- O vacancy with added H near the amorphous SiO₂/amorphous InGaZnO₄ interface (model 2), 0.4 angstroms inside the SiO₂ (amorphous) from interface 1: r²SCAN (remark: one site in one model; shallow levels aren't counted; the passivant doesn't stay bonded at the defect; includes a wider rearrangement of the stack; its depth differs with its charge) stable charge state at the VBM of amorphous InGaZnO₄ 3 e, stable charge state at the CBM of amorphous InGaZnO₄ 1 e